Simulation summary

When the gas-phase reaction TeH → Te + H is calculated with PBE0-D3(BJ) (remark: spin-orbit coupling is treated only roughly), the Te-H distance to the leaving ligand in the reactant is 1.659 Å, the total Wiberg-Mayer bond order to the leaving ligand is 1.00, the relaxed force constant of the bond that breaks is 273 N/m, the Bader charge on the leaving ligand in the reactant is -0.21 e and the electronic dissociation energy to unrelaxed fragments is 284 kJ/mol.